Sc$_2$GaAlSe$_6$ (space group Cm) was studied in DFT (PBEsol), where its formation energy per atom equals -1.10 eV atom⁻¹.